Computed values

Calculations on α-quartz SiO2(0001) with 9.7 geminal silanols per nm², after adsorbing 4.2 HF per nm² (1.44 nm² cell) with RPBE//r²SCAN+rVV10 (remark: a rebuilt layer, which a real surface needn't reach) yield a change in vacuum level on surface modification, aligned to the potential in the slab interior of -0.47 eV.
Calculations on the surface reaction NH3* → NH2* + H* over Ir(111) in the presence of 3.1 adsorbed acac groups per nm² (1.61 nm² cell, acac: acetylacetonate) with RPBE//rev-vdW-DF2 (remark: the layer rearranges into a lower form than its reference; the layer has a lower arrangement that the search missed; the search may have missed a lower arrangement of the layer) yield a reverse reaction barrier with respect to separately adsorbed products of 0.59 eV.
Calculations on Al-for-W substitution at the (103)[010] symmetric tilt grain boundary in WSi2 with the C11b structure (solute on the W site 2.0 Å away from the interface plane, boundary area of 1.00 nm² per solute atom) with DFT-r2SCAN (remark: not checked against measurements) yield a segregation energy relative to a substitutional site in bulk WSi2 (negative = favorable segregation) of -1.08 eV.
With DFT-r2SCAN, we obtain for H_i in amorphous InGaZnO4 generated with a cooling rate of 3 K/ps (charge -1, H coordinated by 2 Zn (1.61 Å, 1.92 Å), nearest-neighbour O of H at 2.48 Å) (remark: a learned potential made the glass; this method's wavenumbers just missed their lab check) a frequency of the highest harmonic H mode of 1645 cm-1 and a Bader charge of H of -0.45 e.
With HSE06 on r²SCAN+rVV10 geometries, we obtain for a polar o-phase (Pca21) HfO2 (100) film with 6 layers of metal ions and vacuum on both sides (bulk P along [001], H2O surface density of 3 per 25 Å² on each of the two faces) (remark: not checked against measurements; some molecules are loosely bound and turn easily; sensitive to the arrangement of H) an absolute value of the vacuum-level discontinuity across the film of 0.04 eV and a change in ionization potential relative to the bare film (from the bulk VBM, averaged over both surfaces) of -1.61 eV.
Calculations on solute Fe atoms in nickel monoaluminide (Pm-3m, #221) (element-rich limits at μi = μi(pure element) or where a vacancy formation energy reaches zero, other compounds neglected) with optB86b-vdW on r²SCAN geometries (remark: the same calculation in r2SCAN missed its lab check) yield a Q (V_Al mechanism, equilibrium, Ni-rich, from the most stable site) of 3.00 eV and an equilibrium Ea for Al-vacancy-assisted diffusion from the ground-state site, Al-rich of 5.72 eV.
With LAK on r²SCAN geometries, we obtain for c-Si (Fd-3m) at a substitutional B doping level of 7.7×10²⁰ cm⁻³ (atomic fraction 1.56%) (regularly spaced neutral dopants, constrained to the pristine r2SCAN cell, no SO coupling) (remark: not checked against measurements) a free holes per dopant of 1.
With PBE0-D3(BJ)//ωB97X-D3(BJ), we obtain for the gas-phase dissociative ionization e⁻ + TaCl3(NMe2) → TaCl3⁺ + NMe2 + 2 e⁻ (remark: not checked against measurements) a reaction threshold energy from thermochemistry at 0 K of 11.31 eV.